| Formula | Space group | System | Functional | Remark | Result |
|---|---|---|---|---|---|
| monoclinic HfO2 | - | Rh incorporated on the Hf sublattice, charge -2, spin 1/2, about C1 symmetry, nucleus: O with 3 Hf at 2.07 to 2.12 Å, 2.81 Å from the atom with the most spin | r2SCAN on HSE06 geometries | - | electric quadrupole interaction constant eQV_zz/h of O-17 2.19 MHz; spin density integrated over the atom's Voronoi cell 0.006 electrons |
| amorphous Ga2O3 (a-Ga2O3) | - | Ga atom (bonded to 5 O at 1.89 to 2.02 Å), undefected host, quenched structure no. 6 | HSE06 on r2SCAN geometries | such values missed their lab check; a learned potential made the glass | gallium-71 quadrupolar coupling C_Q -17.8 MHz |
| amorphous InGaZnO4 with 6.9 OH per nm² | - | band of the skeletal bend at Si bonded to four O (mixed with the skeletal bend at O bonded to C and Si; the lower in wavenumber of 2 such; 5 modes per cell) at the reacting site after the step O-H* + Si(OEt)4 → O-Si(OEt)3* + EtOH, 1.2 nm² cell | DFT-PBEsol | not checked against measurements; one small patch, and a learned potential made the glass; the product may have lower forms; less sure, as it couples to atoms that were held; rough, from few k-points | sum of the two in-plane components of the infrared intensity per cell 140 km/mol |
| MoC | P-6m2 | vacancy-assisted Rh migration, on the C sublattice, in a pair with one C vacancy | DFT-r2SCAN | - | Bader atomic charge of rhodium in the transition-state configuration -0.38 e; magnetic moment of Rh at the transition state 0 μB; relaxation volume ΔV_rel at the transition state 14.4 Å^3; d_min(Rh-C) at the TS 2.11 Å; d_min(Rh-Mo) at the TS 2.24 Å |